Simulation summary

According to r2SCAN, Mn4Fe8CoNi [C2, no. 5] has a D_calc of 7.392 g/cm^3, an average nearest-neighbor distance of 2.545 Å, a length of lattice vector a of 4.592 Å, a length of lattice vector b of 17.94 Å, a unit cell dimension c of 4.590 Å and a cell angle beta (conventional cell) of 111.3 degrees.
At the PBEsol level, VMoFe2 [P4/mmm, no. 123] shows a calculated bandgap of 0.00 eV.
At the SevenNet-0 (machine-learned potential) level, the (11-20) surface of NiAgCu4Al2 [R3m, no. 160] (8.3 Å thin film) shows a surface formation energy of 1.11 J m⁻².
At the PBEsol level, a neutral Zn vacancy (V_{Zn}) (site 1 of 2) in CdZn3O4 [R-3m, no. 166] (32-atom cell, μi = μi(pure element)) shows a formation enthalpy of 4.27 eV.
At the PBEsol level, a (001) thin film of LaAuIn (ca. 12 Å thick, in the ordered crystal's own setting, outermost La sites occupied by Sr) shows a vacuum work function of 2.75 eV.
According to r2SCAN-L, InGa3Al8As12 [Cm, no. 8] (remark: doubtful: it includes the strain energy of another functional's geometry) has an energy of mixing ΔE_mix (reference states: InAl2As3 and GaAl2As3, both in space group Imm2) of 2.402 meV atom⁻¹.
At the r2SCAN+rVV10 level, the (101) surface of Cr8Rh [I4/mmm, no. 139] (10.8 Å thin film) shows a vacuum work function of 4.12 eV.
According to PBEsol, Lu4Te3SO3 [C2] (remark: doubtful: the cell and its end members may not have kept one structure) has an energy of mixing ΔE_mix (reference states: Lu4Te3S4 and Lu4Te3O4, both in space group C2/m) of 54.96 meV atom⁻¹.
At the r2SCAN level, Ac4Cu2Ag2O4SeS3 [Fmm2, no. 42] shows a conduction-band effective mass of 0.33 m0.
At the PBEsol level, the (0001) surface of MnFe3 [P63/mmc, no. 194] (5.8 Å thin film) (remark: doubtful) shows a magnetic moment per atom of 0.63 μB/atom.
According to PBEsol, In substituting for Au (In_{Au}) in Hf2AuN [P63/mmc, no. 194] (1-in-8 replacement) has a ΔE_sub of 0.14 eV.
According to rVV10, Si substituting for Ge (8-fold site) in Sr5Ge3 [I4/mcm] (1 in 12) has an electronic DOS in a window of about ±0.4 eV centered on the Fermi energy of 0.562 states/eV per atom.
According to RPA@r2SCAN, Ta2SiGe3 [Amm2, no. 38] has an E_form of -0.22 eV atom⁻¹.
According to r2SCAN+SOC, the (001) surface of Ta5NbMo6 [Immm] (6.8 Å film) (remark: doubtful: it includes the strain energy of another functional's geometry) has a surface formation energy of 3.02 J m⁻².
According to r2SCAN, Ru substituting for Ti (Ru_{Ti}) in karrooite (magnesium dititanate) (1-in-12 replacement) has a net μ_spin per cell of 2 μB.
According to N12, a neutral Pd-on-Cu antisite in CoPd9Cu2 [P4/mmm] (48-atom cell, from the pure elements) (remark: not the ground state; doubtful: it includes the strain energy of another functional's geometry) has a formation enthalpy of 0.17 eV.